Q: What does HSE06 ΔSCF on r2SCAN+rVV10 geometries give for a C atom (in a molecule with no bond to the surface; bonded to 2 H and 2 C) of intact adsorbed Si(nPr)(OMe)3 on amorphous SiO2 with 4.1 Si-CH3 per nm² (coverage 0.69 per nm²) (remark: not checked against measurements; one small patch, and a learned potential made the glass)?
A: The core-level C 1s binding-energy shift (relative to C bonded to 2 H and 2 C in gaseous Si(nPr)(OMe)3) is -0.98 eV.